PBEsol run on ordered Mn4OsSi0.5Ge0.5 [C2/m, No. 12] (remark: doubtful: it relaxed to a cell whose proportions differ from the given one's by over 8%) finished: energy of mixing from Mn4OsGe and Mn4OsSi in the Cmmm structure = 1.695 meV/atom, Poisson's ratio (Hill average) = 0.321, longitudinal speed of sound in a polycrystal = 5.281 km/s, transverse speed of sound in a polycrystal = 2.709 km/s, elastic Debye temperature = 397.5 K